reaction Ru(EtCp)(dmpd)(g) + 14 O2(g) → Ru(s) + 14 CO2(g) + 10 H2(g), dmpd: 2,4-dimethylpentadienyl
functional: r2SCAN+rVV10//rev-vdW-DF2
remark: this method missed its lab check, putting depositions too far uphill
electronic contribution to the reaction energy: -52.80 eV
ΔG at 200 °C with each gas at 1 bar: -59.13 eV
ΔG at 300 °C with each gas at 1 bar: -60.15 eV
ΔG at 400 °C with each gas at 1 bar: -61.20 eV

reaction 2 Ir(Me-amd)(CO)2(g) + 11 AlH3(N(CH3)3)(g) → Ir2Al9(s) + 2 AlH2(Me-amd)(g) + 11 N(CH3)3(g) + 4 CO(g) + 29/2 H2(g), Me-amd: N,N'-dimethylacetamidinate
functional: RPBE//rev-vdW-DF2
remark: this method missed its lab check, putting depositions too far uphill
electronic contribution to the reaction energy: -6.43 eV
ΔG at 200 °C with each gas at 1 bar: -18.13 eV
ΔG at 300 °C with each gas at 1 bar: -20.37 eV
ΔG at 400 °C with each gas at 1 bar: -22.63 eV

the reaction CoH(PF3)4(g) + SiH4(g) → CoSi(s) + 4 PF3(g) + 5/2 H2(g)
functional: rev-vdW-DF2
remark: this method missed its lab check, putting depositions too far uphill
electronic contribution to the reaction energy: 0.70 eV
ΔG at 200 °C with each gas at 1 bar: -2.72 eV
ΔG at 300 °C with each gas at 1 bar: -3.36 eV
ΔG at 400 °C with each gas at 1 bar: -3.99 eV

the reaction Mo(PF3)6(g) + Si2Cl6(g) + 3 H2(g) → MoSi2(s) + 6 PF3(g) + 6 HCl(g)
functional: r2SCAN+rVV10//rev-vdW-DF2
remark: this method missed its lab check, putting depositions too far uphill
electronic contribution to the reaction energy: 7.45 eV
ΔG at 200 °C with each gas at 1 bar: 1.64 eV
ΔG at 300 °C with each gas at 1 bar: 0.53 eV
ΔG at 400 °C with each gas at 1 bar: -0.56 eV

reaction CH3CH2I(g) → C(s) + CH4(g) + HI(g)
functional: rev-vdW-DF2
remark: not checked against measurements
electronic contribution to the reaction energy: -0.24 eV
ΔG at 200 °C with each gas at 1 bar: -0.93 eV
ΔG at 300 °C with each gas at 1 bar: -1.03 eV
ΔG at 400 °C with each gas at 1 bar: -1.14 eV

reaction 33/2 Mo(s) + MoCp(CO)2(NO)(g) → 7 Mo2C(s) + Mo2N(s) + 3/2 MoO2(s) + 5/2 H2(g)
functional: rev-vdW-DF2
remark: this method missed its lab check, putting depositions too far uphill
electronic contribution to the reaction energy: -10.91 eV
ΔG at 200 °C with each gas at 1 bar: -11.78 eV
ΔG at 300 °C with each gas at 1 bar: -11.79 eV
ΔG at 400 °C with each gas at 1 bar: -11.84 eV

reaction 1/2 [RuF5]2(g) + 9/2 SiH3Cl(g) → RuSi(s) + 5/4 SiF4(g) + 9/4 SiCl2(g) + 27/4 H2(g)
functional: rev-vdW-DF2
remark: this method missed its lab check, putting depositions too far uphill
electronic contribution to the reaction energy: -8.35 eV
ΔG at 200 °C with each gas at 1 bar: -11.57 eV
ΔG at 300 °C with each gas at 1 bar: -12.17 eV
ΔG at 400 °C with each gas at 1 bar: -12.77 eV

reaction Mo(N(CH3)2)4(g) + 8 N2O(g) → Mo(s) + 8 CO(g) + 12 H2(g) + 10 N2(g)
functional: optB88-vdW//rev-vdW-DF2
remark: this method missed its lab check, putting depositions too far uphill
electronic contribution to the reaction energy: -6.66 eV
ΔG at 200 °C with each gas at 1 bar: -23.86 eV
ΔG at 300 °C with each gas at 1 bar: -26.77 eV
ΔG at 400 °C with each gas at 1 bar: -29.71 eV

reaction 2 RuCp2(g) + 9 SiH2Cl2(g) → Ru2Si3(s) + 4 CpH(g) + 6 SiHCl3(g) + 4 H2(g)
functional: RPBE//rev-vdW-DF2
remark: this method missed its lab check, putting depositions too far uphill
electronic contribution to the reaction energy: -3.00 eV
ΔG at 200 °C with each gas at 1 bar: -4.58 eV
ΔG at 300 °C with each gas at 1 bar: -4.91 eV
ΔG at 400 °C with each gas at 1 bar: -5.24 eV

the reaction Rh(hfac)(CO)2(g) + 11/2 H2(g) → Rh(s) + CF3CHO(g) + 3 CO(g) + 2 CH4(g) + 3 HF(g), hfac: hexafluoroacetylacetonate
functional: RPBE//rev-vdW-DF2
remark: this method missed its lab check, putting depositions too far uphill
electronic contribution to the reaction energy: -2.06 eV
ΔG at 200 °C with each gas at 1 bar: -3.99 eV
ΔG at 300 °C with each gas at 1 bar: -4.50 eV
ΔG at 400 °C with each gas at 1 bar: -4.99 eV

the reaction IrF6(g) + 3 CH3CH2OH(g) → Ir(s) + 3 CH3CHO(g) + 6 HF(g)
functional: RPBE//rev-vdW-DF2
remark: this method missed its lab check, putting depositions too far uphill
electronic contribution to the reaction energy: -3.64 eV
ΔG at 200 °C with each gas at 1 bar: -7.58 eV
ΔG at 300 °C with each gas at 1 bar: -8.31 eV
ΔG at 400 °C with each gas at 1 bar: -9.04 eV

reaction Ti(N(CH3)2)3Cp(g) + 2 SiHCl3(g) + 3 H2(g) → TiSi2(s) + 3 CH3NCH2(g) + 5/2 C2H4(g) + 6 HCl(g)
functional: rev-vdW-DF2
remark: this method missed its lab check, putting depositions too far uphill
electronic contribution to the reaction energy: 8.60 eV
ΔG at 200 °C with each gas at 1 bar: 4.16 eV
ΔG at 300 °C with each gas at 1 bar: 3.28 eV
ΔG at 400 °C with each gas at 1 bar: 2.41 eV

reaction TiBr4(g) + 3 Al(CH3)3(g) → Al3Ti(s) + 5/2 C2H6(g) + 4 CH3Br(g)
functional: rev-vdW-DF2
remark: this method missed its lab check, putting depositions too far uphill
electronic contribution to the reaction energy: 2.07 eV
ΔG at 200 °C with each gas at 1 bar: 1.79 eV
ΔG at 300 °C with each gas at 1 bar: 1.68 eV
ΔG at 400 °C with each gas at 1 bar: 1.59 eV

reaction Co(Me-amd)2(g) + AlI3(g) → CoAl(s) + 2 CH3CN(g) + 2 HCN(g) + H2(g) + 3/2 I2(g) + 2 CH4(g), Me-amd: N,N'-dimethylacetamidinate
functional: rev-vdW-DF2
remark: this method missed its lab check, putting depositions too far uphill
electronic contribution to the reaction energy: 4.12 eV
ΔG at 200 °C with each gas at 1 bar: -0.72 eV
ΔG at 300 °C with each gas at 1 bar: -1.59 eV
ΔG at 400 °C with each gas at 1 bar: -2.45 eV

the reaction TiBr4(g) + 3/2 NH3(g) → TiN(s) + 1/4 NHNH(g) + 4 HBr(g)
functional: rev-vdW-DF2
remark: this method missed its lab check, putting depositions too far uphill
electronic contribution to the reaction energy: 2.72 eV
ΔG at 200 °C with each gas at 1 bar: 1.32 eV
ΔG at 300 °C with each gas at 1 bar: 1.12 eV
ΔG at 400 °C with each gas at 1 bar: 0.92 eV

reaction 1/2 [IrCl3]2(g) + 1/2 Si2H6(g) → IrSi(s) + 3 HCl(g)
functional: RPBE//rev-vdW-DF2
remark: this method missed its lab check, putting depositions too far uphill
electronic contribution to the reaction energy: -3.22 eV
ΔG at 200 °C with each gas at 1 bar: -4.42 eV
ΔG at 300 °C with each gas at 1 bar: -4.65 eV
ΔG at 400 °C with each gas at 1 bar: -4.89 eV

reaction Pt(CH3)2(CO)2(g) + 1/3 Si3H8(g) → PtSi(s) + 2 CO(g) + 4/3 H2(g) + 2 CH3(g)
functional: RPBE//rev-vdW-DF2
remark: this method missed its lab check, putting depositions too far uphill
electronic contribution to the reaction energy: 2.69 eV
ΔG at 200 °C with each gas at 1 bar: -0.11 eV
ΔG at 300 °C with each gas at 1 bar: -0.62 eV
ΔG at 400 °C with each gas at 1 bar: -1.12 eV

reaction 3 Cu(P(CH3)3)Cp(g) + 4 Al(C2H5)3(g) → Cu3Al(s) + 3 AlCp(g) + 3 P(CH3)3(g) + 12 C2H4(g) + 6 H2(g)
functional: r2SCAN+rVV10//rev-vdW-DF2
remark: this method missed its lab check, putting depositions too far uphill
electronic contribution to the reaction energy: 13.06 eV
ΔG at 200 °C with each gas at 1 bar: 0.80 eV
ΔG at 300 °C with each gas at 1 bar: -1.35 eV
ΔG at 400 °C with each gas at 1 bar: -3.48 eV

reaction Co(CH2CHCH2)(CO)3(g) + 2/3 Si3H8(g) → CoSi2(s) + CH3CHCH2(g) + 3 CO(g) + 13/6 H2(g)
functional: RPBE//rev-vdW-DF2
remark: this method missed its lab check, putting depositions too far uphill
electronic contribution to the reaction energy: 0.18 eV
ΔG at 200 °C with each gas at 1 bar: -2.67 eV
ΔG at 300 °C with each gas at 1 bar: -3.22 eV
ΔG at 400 °C with each gas at 1 bar: -3.77 eV

reaction 2 Co(CH2CHCH2)(CO)3(g) + SiHCl3(g) → Co2Si(s) + C2H4(g) + 2 C2H2(g) + 6 CO(g) + 3 HCl(g)
functional: r2SCAN+rVV10//rev-vdW-DF2
remark: this method missed its lab check, putting depositions too far uphill
electronic contribution to the reaction energy: 11.31 eV
ΔG at 200 °C with each gas at 1 bar: 4.43 eV
ΔG at 300 °C with each gas at 1 bar: 3.15 eV
ΔG at 400 °C with each gas at 1 bar: 1.88 eV

reaction Rh(CH2CHCH2)3(g) + 5/2 SiH2Cl2(g) → RhSi(s) + 3 CH3CHCH2(g) + 3/2 SiCl2(g) + 2 HCl(g)
functional: RPBE//rev-vdW-DF2
remark: this method missed its lab check, putting depositions too far uphill
electronic contribution to the reaction energy: -0.54 eV
ΔG at 200 °C with each gas at 1 bar: -2.87 eV
ΔG at 300 °C with each gas at 1 bar: -3.36 eV
ΔG at 400 °C with each gas at 1 bar: -3.85 eV

the reaction 2 Ni(Me-amd)2(g) + SiH3Cl(g) → Ni2Si(s) + 3 HMe-amd(g) + CH3NCCH2(g) + HCN(g) + H2(g) + HCl(g), HMe-amd: N,N'-dimethylacetamidine, Me-amd: N,N'-dimethylacetamidinate
functional: optB88-vdW//rev-vdW-DF2
remark: this method missed its lab check, putting depositions too far uphill
electronic contribution to the reaction energy: 0.37 eV
ΔG at 200 °C with each gas at 1 bar: -2.62 eV
ΔG at 300 °C with each gas at 1 bar: -3.20 eV
ΔG at 400 °C with each gas at 1 bar: -3.78 eV

reaction WCl6(g) + 2 SiCl4(g) + 7 H2(g) → WSi2(s) + 14 HCl(g)
functional: r2SCAN+rVV10//rev-vdW-DF2
remark: this method missed its lab check, putting depositions too far uphill
electronic contribution to the reaction energy: 6.44 eV
ΔG at 200 °C with each gas at 1 bar: 3.33 eV
ΔG at 300 °C with each gas at 1 bar: 2.67 eV
ΔG at 400 °C with each gas at 1 bar: 2.03 eV

reaction TaBr5(g) + 9/2 SiH4(g) → TaSi2(s) + 5/2 SiBr2(g) + 9 H2(g)
functional: r2SCAN+rVV10//rev-vdW-DF2
remark: this method missed its lab check, putting depositions too far uphill
electronic contribution to the reaction energy: 2.48 eV
ΔG at 200 °C with each gas at 1 bar: -1.32 eV
ΔG at 300 °C with each gas at 1 bar: -2.04 eV
ΔG at 400 °C with each gas at 1 bar: -2.77 eV